Calculated properties

## cinnabar (HgS) [P3221], at 1 GPa
DFT-LDA results
electron effective mass m*: 0.34 m0
expt.: HgS (zinc blende, F-43m) at ambient pressure: electron mass = 0.05 m_e

## C26H8Br2F14N2O4 [P-1], at 2 GPa
DFT-LDA results
remark: doubtful
hole effective mass (harmonic mean over directions): 4.813 m0

## Tl2BaCd2Se4 [#12]
vdW-DF-cx results
remark: doubtful: it includes the strain energy of another functional's geometry
enthalpy of formation: -0.85 eV per atom

## YAlCO [#166], -0.8% [11-20] uniaxial strain
r²SCAN results
lattice constant c: 31.03 Å
mass density: 4.495 g/cm³
avg. NN distance rNN: 2.034 Å
smallest first-neighbour distance of oxygen: 1.817 Å
longest O–neighbour distance in the first coordination sphere: 1.817 Å
mean ε_trans: 0.177 %